Computed values

Si2CGe (P3m1) (+2.4% biaxial strain in the (0001) plane, other dimensions held) was studied in DFT-PBEsol (remark: doubtful), where its out-of-plane (c-axis) ρλ product equals 56.83 10⁻¹⁶ Ω m².

Cd5SSeTe3 (R3m) (+1.6% uniaxial strain along [0001], other dimensions held) was studied in DFT-PBEsol (remark: doubtful: the gap is so narrow that the bands may be crossed or inverted), where its calculated bandgap equals 0.04 eV.

Within r2SCAN+D3(BJ)-ATM, KAsF4 (C2) (-0.75% biaxial strain in the (001) plane) is found to have a volume of 16.6 Å³ per atom.

the Sr-Ca-Zn-Ga compound SrCaZnGa (F-43m) was studied in DFT (LDA), where its ΔHf equals -0.30 eV per atom.

GaB4As3PSb (P1) was studied in DFT (r2SCAN), where its ε(0) equals 10.9.

AgCuNi2C8N8 (Amm2) was studied in r2SCAN+D3(BJ), where its net magnetization equals 0.10 μB per atom.

ordered PdS0.5Se0.5 (P-4m2) was studied in DFT (r2SCAN), where its ΔHf equals -0.41 eV per atom.

Within DFT (r2SCAN), Cs2SiCl4Br2 (I4/mmm) is found to have a calculated bandgap of 3.08 eV.

the Ru-Cu compound RuCu2 (P-3m1) was studied in DFT (LDA), where its calculated bandgap equals 0.00 eV.

Within DFT (r2SCAN), 2H-CuYO2 (P63/mmc) (+3.6% shear strain between [11-20] and [1-100]) (remark: without LO-TO splitting) is found to have a maximum zone-center phonon frequency (no LO-TO splitting) of 734 cm⁻¹.

Within PET-OMat-S (machine-learned potential), ZrMoHfCN2 (Cmcm) (remark: doubtful: the cell and its end members may not have kept one structure) is found to have a ΔH_mix relative to Hf2ZrCN2 (I4/mmm) and Mo2ZrCN2 (I4/mmm) of -24.50 meV per atom.

the In-Cu-Sn compound InCu4Sn (F-43m) was studied in HSEsol, where its calculated bandgap equals 0.00 eV.

Within DFT-PBEsol, MgHgZn2Se4 (magnesium mercury zinc selenide) (R3m) is found to have a hole effective mass (harmonic mean over directions) of 0.171 m₀, a Voigt–Reuss–Hill shear modulus of 19.10 GPa, a VRH Young's modulus of 51.37 GPa, a C11 of 82.10 GPa and a C12 of 43.52 GPa.

Within DFT (r2SCAN), MgRhGa (P-62m) is found to have a ΔHf of -0.53 eV per atom.

Within DFT (r2SCAN), SrAg4Sb2 (strontium silver antimonide) (R-3m) (+3% uniaxial strain along [11-20]) is found to have a lowest zone-center optical phonon frequency (negative if imaginary) of 35.72 cm⁻¹.

MgRaPH (P3m1) (+1% biaxial strain in the (0001) plane, other dimensions held) was studied in DFT (r2SCAN), where its mean nearest-neighbour (NN) spacing equals 2.280 Å, its minimum distance from Mg to its nearest neighbors equals 1.906 Å and its first-shell Mg bond distance (max.) equals 1.906 Å.

Within DFT (r2SCAN), In2AlSb3 (indium aluminum antimonide) (Cm) (remark: without LO-TO splitting) is found to have a maximum zone-center phonon frequency (no LO-TO splitting) of 230 cm⁻¹.

ScAgSeTe (R-3m) (at 0.5 GPa) was studied in DFT-PBEsol, where its lowest zone-center optical phonon frequency (negative if imaginary) equals 56.77 cm⁻¹.

MoCs2OCl5 (I4mm) was studied in SCAN0, where its calculated bandgap equals 4.05 eV.

Within B3LYP+SOC, Ga3InAs2Sb2 (Amm2) (at 6 GPa) (remark: doubtful: the k-mesh, or the interpolation on it, may be too coarse) is found to have a calculated bandgap of 0.47 eV.

Within revTPSS, Tl3OI (Pm-3m) is found to have a ΔHf of -0.40 eV per atom.

Within BEEF-vdW, the Ti-Ni-Co-Al compound TiNiCoAl (F-43m) (at 8 GPa) is found to have a calculated bandgap of 0.00 eV.

Within PET-MAD-S 1.6 (machine-learned potential), platinum(II) sulfide (P42/m) (-4.5% uniaxial strain along [110]) (remark: without LO-TO splitting) is found to have a maximum zone-center phonon frequency (no LO-TO splitting) of 442 cm⁻¹.

Within DFT-PBEsol, chalcopyrite CuBSe2 (I-42d) (-1.5% uniaxial strain along [001]) is found to have a calculated bandgap of 1.25 eV.

Within HSE06+D3(BJ), ordered Zr0.75Ti0.25Se2 (R-3m) is found to have a calculated minimum direct band gap of 0.603 eV.

Within r2SCAN+rVV10, Hf2SnPtTe8 (P3m1) is found to have a volume of 29.9 Å³ per atom.

Within hybrid DFT (HSE06), the Ti-Pd-In compound TiPd2In (P4/mmm) is found to have a calculated bandgap of 0.00 eV.

aluminum monotelluride (Fm-3m) (+1.5% uniaxial strain along [001], other dimensions held) was studied in DFT (r2SCAN), where its average DOS within approximately ±0.2 eV of the Fermi level equals 0.436 states/eV per atom, its mean magnitude of the group velocity on the Fermi surface equals 9.772 10⁵ m/s, its elastic strain energy equals 1.694 meV per atom and its σ (uniaxial, tension positive) equals 1.424 GPa.

the Mn-Ga compound MnGa4 (Im-3m) was studied in HISS, where its net magnetization equals 0.00 μB per atom.

Within DFT-PBEsol, the Mg-La compound MgLa2 (Cmcm) (-0.5% biaxial strain in the (001) plane) is found to have a volume of 31.3 Å³ per atom.

Zr3AgZn2 (P4/mmm) (+1.6% biaxial strain in the (001) plane, other dimensions held) was studied in DFT-PBEsol, where its lowest zone-center optical phonon frequency (negative if imaginary) equals 76.94 cm⁻¹.

Al4GaN2As3 (I-4m2) was studied in LAK, where its ΔHf equals -0.56 eV per atom.